Simulation summary

## ordered PbSe0.5Te0.5 (space group P4mm, no. 99), +1% uniaxial strain along [001]
GFN1-xTB (tight binding) results
volume per atom: 29.1 Å3/atom

## Ta5ZrC6 (space group P-3m1, no. 164)
PET-OMat-S (machine-learned potential) results
volume per atom: 11.5 Å3/atom